amorphous C51Si49 at 2.469 g/cm³ / r2SCAN+rVV10 (remark: a learned potential made the glass; the glass is under strong stress; this method failed its lab check; its conductivities tend to be low) / Allen–Feldman (AF) thermal conductivity at T = 300 K: 1.20 W/(m·K) / thermal diffusivity κ/(ρc) at 300 K: 0.626 mm²/s
a-Sn₅Ge₃₆Te₅₉ / r2SCAN+rVV10 (remark: a learned potential made the glass; this method failed its lab check; its conductivities tend to be low) / AF thermal conductivity at 100 K: 0.149 W/(m·K) / AF thermal conductivity at 150 K: 0.155 W/(m·K) / AF thermal conductivity at 200 K: 0.157 W/(m·K) / AF thermal conductivity at 250 K: 0.158 W/(m·K) / AF thermal conductivity at 400 K: 0.159 W/(m·K) / AF thermal conductivity at 500 K: 0.159 W/(m·K)
amorphous Ta72Hf15Zr13 oxide / r2SCAN+rVV10 (remark: a learned potential made the glass) / specific heat capacity in the harmonic approximation at 500 K: 0.358 J g⁻¹ K⁻¹ / specific heat capacity in the harmonic approximation at 600 K: 0.371 J g⁻¹ K⁻¹
a-Hf₃₃.₃₃O₆₆.₆₇ (at.%), gallium substituting for hafnium, mean over sites / HSE (remark: this method failed its lab check; a learned potential made the glass) / charge-state transition level (-1/0) referenced to the VBM: 1.05 eV / charge-state transition level (-1/0) under the CBM: 4.57 eV / charge-state transition level (-2/-1) referenced to the VBM: 5.17 eV / charge-state transition level (-2/-1) under the CBM: 0.45 eV / charge-state transition level (-3/-2) referenced to the VBM: 3.88 eV / charge-state transition level (-3/-2) under the CBM: 1.74 eV
W₅₁Hf₃₉Ni₁₀ metallic glass / r²SCAN (remark: a learned potential made the glass; some cells are partly ordered) / specific heat capacity in the harmonic approximation at 500 K: 0.145 J g⁻¹ K⁻¹ / specific heat capacity in the harmonic approximation at 600 K: 0.146 J g⁻¹ K⁻¹
amorphous Hf74La17Si9 oxynitride with 30% N / r2SCAN+rVV10 (remark: a learned potential made the glass) / 300 K min. thermal conductivity (Cahill-Pohl): 0.84 W/(m·K) / Cahill–Pohl κ_min(T → ∞): 0.92 W/(m·K) / longitudinal elastic wave speed: 4.60 km s⁻¹ / shear-wave velocity V_S: 2.39 km s⁻¹
amorphous Hf78Nb15Al7 oxide / r²SCAN (remark: a learned potential made the glass) / static relative permittivity ε_r: 19.054
a-As₁₄Te₇₄Se₁₂ / r2SCAN+rVV10 (remark: a learned potential made the glass; its conductivities tend to be high) / 300 K min. thermal conductivity (Cahill-Pohl): 0.22 W/(m·K) / Cahill–Pohl κ_min(T → ∞): 0.22 W/(m·K) / longitudinal elastic wave speed: 2.08 km s⁻¹ / shear-wave velocity V_S: 1.10 km s⁻¹